DFT results

Task: estimate the LAK on r2SCAN geometries result for an In atom (neighbours O at 2.07, 2.12, 2.13, 2.13 and 2.32 Å; nearest metal Zn at 3.10 Å; 4.06 Å from the defect) at an O vacancy (charge +1; the missing O was bonded to 2 In and 1 Ga; nearest metals In at 1.9 Å, In at 2.0 Å, Ga at 2.8 Å, In at 3.2 Å and In at 4.0 Å) in In-Ga-Zn oxide (amorphous, 4:1:1 metal atomic ratio) (remark: a learned potential made the glass; it may ionize in a larger cell; this form is never the stable one in HSE06).
Answer: s-like net spin within the atom's PAW radius 0.004 electrons, spin-up minus spin-down p occupancy of the atom's PAW sphere 0.002 electrons and d component of the site-projected spin magnetisation (PAW sphere) 0.001 electrons